## (100) TlPaO<sub>3</sub> surface in Pm-3m
r2SCAN meta-GGA results
surface energy: 0.78 J/m2

## (210) GdAuTi<sub>2</sub>O<sub>6</sub> surface in Pmc2<sub>1</sub>
r2SCAN meta-GGA results
surface energy: 0.73 J/m2

## KGa5SnP6 in P3m1, (11-21) surface
r2SCAN meta-GGA results
remark: may be polar
surface energy: 0.85 J/m2

## (001) NaCa<sub>2</sub>Y<sub>2</sub>AsS<sub>4</sub> surface in C2/m
r²SCAN+rVV10 results
surface energy: 0.79 J/m2

## GeSi in R-3m, (0001) surface
r2SCAN meta-GGA results
surface energy: 1.42 J/m2

## LaRhC in P42/mmc, (113) surface
r2SCAN meta-GGA results
surface energy: 1.36 J/m2

## (211) TiPt<sub>2</sub>Zn surface in Fm-3m
r2SCAN meta-GGA results
surface energy: 1.60 J/m2

## (11-20) ZnBeSeS surface in R3m
r²SCAN+rVV10 results
surface energy: 0.67 J/m2

## (110) Ni<sub>4</sub>SiB surface in P4/nbm, nonmagnetic calculation
r2SCAN meta-GGA results
surface energy: 2.26 J/m2

## BeSe in P63mc, (21-30) surface
r²SCAN+rVV10 results
surface energy: 0.74 J/m2

## (10-11) BaSr<sub>3</sub>In<sub>6</sub>Ga<sub>2</sub>Ge<sub>15</sub> surface in R3
r2SCAN meta-GGA results
surface energy: 0.66 J/m2

## (312) ZnBe<sub>2</sub>Se<sub>3</sub> surface in Imm2
r2SCAN meta-GGA results
surface energy: 0.49 J/m2

## (131) YGe<sub>3</sub> surface in Cmcm
r²SCAN+rVV10 results
surface energy: 1.10 J/m2

## (011) Cs<sub>6</sub>InGaSb<sub>4</sub> surface in P2<sub>1</sub>/m
r2SCAN meta-GGA results
surface energy: 0.17 J/m2

## (11-20) Ba<sub>3</sub>MgTe<sub>2</sub>S<sub>3</sub> surface in P6<sub>3</sub>/mcm
r²SCAN+rVV10 results
surface energy: 0.50 J/m2

## PrW2Si2C in P4/mmm, (103) surface
r2SCAN meta-GGA results
surface energy: 1.86 J/m2